First-principles data

Cu2ZnSnTe2Se2 (space group C2) / HSEsol / computed band-gap energy: 0.66 eV
Na2CaO2 (space group P-3m1) / HSE06 / computed band-gap energy: 4.36 eV
orthorhombic perovskite yttrium scandate / HSE06 / computed band-gap energy: 6.37 eV [observed: YScO3 (phase not stated): band gap = 5.8 eV (film, co-sputtered on Ge)]
Ca(SCN)2 (space group C2/c) / r2SCAN / computed band-gap energy: 3.82 eV
Ge4SeS3 (space group P-1) / HSE06 / computed band-gap energy: 1.65 eV
InSbO4·H2O (space group P-1) / HSE06 / computed band-gap energy: 3.27 eV
CuMg2InS4 (space group I-42m) / HSE06 / computed band-gap energy: 2.41 eV
suolunite (Ca2Si2O5(OH)2·H2O) / HSE06 / computed band-gap energy: 7.17 eV